Computed values

With DD-PBE0 on HSE06 geometries, we obtain for a W$_{\mathrm{Zr}}$ center in monoclinic O$_2$Zr in #14 (charge +1, spin 1/2, about C1 symmetry) a total net spin on oxygen atoms of 0.21 electrons, a total net spin on tungsten atoms of 0.75 electrons and a total net spin on zirconium atoms of 0.04 electrons. Calculations on a single Sn atom adsorbed on Fe(100) with transition-state theory on r2SCAN+rVV10 with RPBE's prefactor (remark: this method missed its lab check on barriers) yield a rate constant k$_{hop}$(25 °C) per path, easiest direction of 0.00014 s⁻¹, a rate constant k$_{hop}$(100 °C) per path, easiest direction of 0.25 s⁻¹, a rate constant k$_{hop}$(250 °C) per path, easiest direction of 1300 s⁻¹ and a rate constant k$_{hop}$(400 °C) per path, easiest direction of 150000 s⁻¹. Calculations on the surface step Al(CH$_3$)$_2$* + Ti(CH$_3$)Cl$_3$* → Al(CH$_3$)$_2$Cl* + Ti(CH$_3$)Cl$_2$* on the aluminum-terminated (110) face of Al$_3$Ti with optB88-vdW//rev-vdW-DF2 (remark: this method puts whole depositions too far uphill; an adsorbate has partly split) yield a reaction energy relative to isolated adsorbed species, without coadsorbate interactions of 0.45 eV. With ωB97M-V//r2SCAN+rVV10 with a CCSD(T) cluster correction, we obtain for the etch step (*N)2(*NH)Si(NH2) + HCl(g) + H2O(g) → (*N)2(*NH)SiCl + H2O(g) + NH3(g) (HCl replacing NH2, with H2O as the proton's relay) on β-Si$_3$N$_4$(0001) surface with 6.0 NH$_2$ and 6.0 NH groups per nm² (1.50 nm² cell) (remark: r2SCAN+rVV10 missed its lab check on barriers; a higher saddle may lie on the way; the saddle covers only a later part of the step) an energy barrier from the adsorbed state of 2.13 eV and an E$_{TS}$ relative to the separated reactants of 0.60 eV.